Computed values

Task: estimate the r2SCAN ΔSCF result for a Zn atom (neighbours O at 2.00, 2.01, 2.02 and 2.16 Å; H at 1.77 Å; nearest metal Zn at 2.92 Å; 1.77 Å from the defect) at interstitial H (charge -1; as H on metal; nearest metals Zn at 1.8 Å, Zn at 1.8 Å, Zn at 2.6 Å, Zn at 2.8 Å and Zn at 2.8 Å) in amorphous GaZnO_x (Ga/Zn = 1/5) (remark: not checked against measurements; a learned potential made the glass; usually not the lowest form at this charge; without the cell's charged background, about 0.2 eV higher per unit of positive charge).
Answer: core-level Zn 2p binding-energy shift (relative to its element's mean in the defect-free film) -0.49 eV

Task: estimate the HSE06 ΔSCF on r2SCAN geometries result for a Zn atom (with a share of the trapped electrons; neighbours O at 2.00, 2.18 and 2.30 Å; nearest metal Zn at 2.44 Å; 2.8 Å from the defect) at an O vacancy holding one H (charge -1; as H on metal; the missing O was bonded to 1 Ga and 3 Zn; nearest metals Ga at 1.8 Å, Zn at 2.1 Å, Zn at 2.2 Å, Zn at 2.8 Å and Zn at 3.2 Å) in amorphous GaZnO_x (Ga/Zn = 1/2) (remark: not checked against measurements; a learned potential made the glass; metals trap two of the electrons, and in HSE06 such forms are almost never as stable as charge +1; without the cell's charged background, about 0.2 eV higher per unit of positive charge).
Answer: core-level Zn 2p binding-energy shift (relative to its element's mean in the defect-free film) 0.28 eV

Task: estimate the HSE06 ΔSCF on r2SCAN geometries result for a Zn atom (neighbours O at 1.97, 2.02 and 2.04 Å; H at 1.70 Å; nearest metal Zn at 2.99 Å; 1.7 Å from the defect) at two interstitial H from a split H2 (charge 0; as one H on metal and a hydroxyl; the metals nearest to either H are Zn at 1.7 Å, Zn at 1.8 Å, Zn at 2.2 Å, In at 2.6 Å and In at 2.8 Å) in a-InGaZnO (In:Ga:Zn = 2:1:3) (remark: not checked against measurements; a learned potential made the glass).
Answer: core-level Zn 2p binding-energy shift (relative to its element's mean in the defect-free film) 0.15 eV

Q: What does HSE06 ΔSCF on r2SCAN geometries give for a Zn atom (neighbours O at 1.95, 2.03, 2.03 and 2.09 Å; nearest metal Zn at 2.86 Å; 3.27 Å from the defect) at an O vacancy (charge +2; the missing O was bonded to 1 In and 3 Zn; nearest metals Zn at 1.6 Å, Zn at 2.2 Å, Zn at 2.2 Å, In at 3.2 Å and In at 3.3 Å) in amorphous In-Zn oxide (In:Zn = 1:2) (remark: not checked against measurements; a learned potential made the glass; includes a lasting rearrangement of the glass; without the cell's charged background, about 0.2 eV higher per unit of positive charge)?
A: The core-level Zn 2p binding-energy shift (relative to its element's mean in the defect-free film) is 0.37 eV.

Q: What does HSE06 ΔSCF on r2SCAN geometries give for a Zn atom (neighbours O at 1.95, 1.99 and 2.19 Å; H at 1.57 Å; nearest metal Ga at 2.84 Å; 1.57 Å from the defect) at an O vacancy holding one H (charge -1; as H on metal; the missing O was bonded to 2 Ga and 1 Zn; nearest metals Ga at 1.5 Å, Ga at 1.6 Å, Zn at 2.0 Å, Ga at 3.5 Å and Zn at 3.5 Å) in a-InGaZnO (In:Ga:Zn = 1:3:2) (remark: not checked against measurements; a learned potential made the glass; metals trap two of the electrons, and in HSE06 such forms are almost never as stable as charge +1; without the cell's charged background, about 0.2 eV higher per unit of positive charge)?
A: The core-level Zn 2p binding-energy shift (relative to its element's mean in the defect-free film) is -0.13 eV.

Task: estimate the HSE06 ΔSCF on r2SCAN geometries result for a Zn atom (with a share of the trapped electrons; neighbours O at 1.94, 2.02 and 2.04 Å; nearest metal Zn at 2.69 Å; 1.44 Å from the defect) at an O vacancy with one H 3.0 Å away (charge -1; as H on metal; the missing O was bonded to 1 In and 3 Zn; the metals nearest to the vacant site are Zn at 1.4 Å, Zn at 1.5 Å, In at 2.1 Å, Zn at 2.5 Å and Zn at 3.2 Å) in amorphous InZnO_x (In/Zn = 1/3) (remark: not checked against measurements; a learned potential made the glass; it may ionize in a larger cell; metals trap two of the electrons, and in HSE06 such forms are almost never as stable as charge +1; without the cell's charged background, about 0.2 eV higher per unit of positive charge).
Answer: core-level Zn 2p binding-energy shift (relative to its element's mean in the defect-free film) -0.07 eV

Task: estimate the HSE06 ΔSCF on r2SCAN geometries result for a Zn atom (neighbours O at 1.89, 1.90 and 1.91 Å; nearest metal Ga at 3.16 Å; 2.19 Å from the defect) at an O vacancy (charge +2; the missing O was bonded to 2 In and 2 Zn; nearest metals Zn at 2.2 Å, Zn at 2.2 Å, Ga at 2.7 Å, In at 2.8 Å and In at 2.9 Å) in a-InGaZnO (In:Ga:Zn = 1:1:4) (remark: not checked against measurements; a learned potential made the glass; without the cell's charged background, about 0.2 eV higher per unit of positive charge).
Answer: core-level Zn 2p binding-energy shift (relative to its element's mean in the defect-free film) 0.74 eV